Computed values

We ran r2SCAN on a neutral O vacancy (5-fold site) in NaBa2Ta3O9 (P-3m1) (30-atom cell) and found that its N(E) within ~0.4 eV of EF is 0.255 states/eV per atom.

When La3NiBi (R-3m) is calculated with N12, the N(E) within ~0.4 eV of EF is 1.349 states/eV per atom.

When a neutral Si-on-Ni antisite in IrNiSi (P4/nmm) (24-atom host supercell) is calculated with MS-B86bl, the N(E) within ~0.4 eV of EF is 0.596 states/eV per atom.

We ran HISS on neutral interstitial O in TaMo3Se4Te4 (Cm) (24-atom host supercell) and found that its N(E) within ~0.4 eV of EF is 0.138 states/eV per atom.

When Ba8AuN2 (P-1) is calculated with HSE03, the N(E) within ~0.4 eV of EF is 0.775 states/eV per atom.

We ran OFR2 on Y6CoSn2 (P31m) and found that its N(E) within ~0.4 eV of EF is 1.225 states/eV per atom.

When Pb on the In site in Sc4InSe6 (P2_1/m) (1 in every 4 substituted) is calculated with PBEsol, the N(E) within ~0.4 eV of EF is 0.339 states/eV per atom.

When Sc5AsTe5 (C2/m) is calculated with PBEsol, the N(E) within ~0.4 eV of EF is 0.393 states/eV per atom.

When Nb substituting for Zr in YZr2Ga9 (P4/mmm) (1 in 4) is calculated with r2SCAN, the N(E) within ~0.4 eV of EF is 0.383 states/eV per atom.

We ran r2SCAN on a neutral Bi-site vacancy (site 3 of 3) in Sc3Bi2Se (C2/m) (36-atom host supercell) and found that its N(E) within ~0.4 eV of EF is 0.494 states/eV per atom.

We ran optB88-vdW on Pb on the Bi site in Sc4BiAs2 (P2_1/m) (1 in every 4 substituted) and found that its N(E) within ~0.4 eV of EF is 0.668 states/eV per atom.

When Co on the Cu site in Mn2Pd5Cu (I4/mmm) (1 in every 4 substituted) is calculated with HSE06, the N(E) within ~0.4 eV of EF is 0.352 states/eV per atom, the near-EF spin polarization is -18.12 %, the total magnetization of the cell is 40.88 μ_B and the largest atomic spin magnetic moment is 4.476 μ_B.

When a neutral Zr-on-Pd antisite in Zr2PtPdCu2In2 (P-4m2) (32-atom host supercell) is calculated with PBEsol, the N(E) within ~0.4 eV of EF is 0.539 states/eV per atom.

We ran HSE06 on Ca2Au3Zn4Sn (C222) and found that its N(E) within ~0.4 eV of EF is 0.344 states/eV per atom.

We ran PBEsol on In5AsSb4 (C2/m) and found that its N(E) within ~0.4 eV of EF is 0.561 states/eV per atom.

We ran PBEsol on Co substituting for Ni in RhNiSi2 (P4mm) (1 in 8) and found that its N(E) within ~0.4 eV of EF is 0.446 states/eV per atom.

When RuCo2PtAl4 (C2/m) is calculated with PBEsol, the N(E) within ~0.4 eV of EF is 0.355 states/eV per atom.

When a neutral Au-site vacancy in La2Rh3Au (R-3m) (24-atom host supercell) is calculated with r2SCAN, the N(E) within ~0.4 eV of EF is 0.656 states/eV per atom.

When a neutral O-site vacancy (next to 4 Bi) in BaBi4O6Cl2 (I4/mmm) (26-atom host supercell) is calculated with vdW-DF2, the N(E) within ~0.4 eV of EF is 0.206 states/eV per atom.

We ran PBEsol on a neutral Hf-on-Sc antisite in ScHf4In5 (P4/mmm) (40-atom host supercell) and found that its N(E) within ~0.4 eV of EF is 0.691 states/eV per atom.

When LaCoBC (Cc) is calculated with SCAN (remark: doubtful: the average over energy may be far from the value at the Fermi level itself, and can even change the other way), the N(E) within ~0.4 eV of EF is 0.584 states/eV per atom.

We ran PBEsol on Pt on the Fe site (site 2 of 3) in Fe7Ni (P4/mmm) (1 in every 28 substituted) (remark: doubtful) and found that its N(E) within ~0.4 eV of EF is 1.358 states/eV per atom, its near-EF spin polarization is 11.73 %, its total magnetization of the cell is 29.76 μ_B and its largest atomic spin magnetic moment is 1.885 μ_B.

We ran AM05 on Ga4AlBN4Sb2 (Cm) and found that its N(E) within ~0.4 eV of EF is 0.167 states/eV per atom.

When TiAgZn2 (P4/mmm) is calculated with SOGGA, the N(E) within ~0.4 eV of EF is 0.756 states/eV per atom.

We ran r2SCAN on Fe6Pt2PdNi (P4mm) and found that its N(E) within ~0.4 eV of EF is 0.651 states/eV per atom, its near-EF spin polarization is -60.00 %, its GH is 52.32 GPa, its aggregate Young's modulus Y (VRH) is 143.6 GPa, its c11 is 268.4 GPa and its c12 is 138.9 GPa.

We ran r2SCAN on a neutral P-on-Al antisite (site 4 of 4) in Al4N3P (P3m1) (32-atom host supercell) and found that its N(E) within ~0.4 eV of EF is 0.012 states/eV per atom.

When a neutral Bi-on-Cd antisite (site 2 of 2) in CdBiSb (P1) (36-atom host supercell) is calculated with r2SCAN, the N(E) within ~0.4 eV of EF is 0.391 states/eV per atom.

We ran AM05 on As on the Ir site in VIr3 (Pm-3m) (x_As = 4.17%) and found that its N(E) within ~0.4 eV of EF is 0.773 states/eV per atom.

When Cr3Ge (Pm-3n) is calculated with LDA, the N(E) within ~0.4 eV of EF is 0.770 states/eV per atom.

We ran HSE06 on Hf on the Nb site (site 3 of 4) in Ta2Nb4As3P3 (P1) (1 in every 16 substituted) and found that its N(E) within ~0.4 eV of EF is 0.184 states/eV per atom.

We ran r2SCAN on Zn on the Al site (14-fold site) in LaCu4Al8 (C2/m) (1 in every 16 substituted) and found that its N(E) within ~0.4 eV of EF is 0.246 states/eV per atom.

We ran BEEF-vdW on a neutral Co-site vacancy (site 6 of 6) in Co3Cu2 (Cm) (30-atom host supercell) and found that its N(E) within ~0.4 eV of EF is 1.017 states/eV per atom, its near-EF spin polarization is -68.51 %, its total magnetization of the cell is 27.58 μ_B and its largest atomic spin magnetic moment is 1.679 μ_B.